Simulation summary

1. RuFe, (110) film, ca. 8 Å thick, outermost ruthenium exchanged for nickel: DFT-PBE (remark: doubtful) electronic DOS in a window of about ±0.2 eV centered on the Fermi energy 1.193 states/eV per atom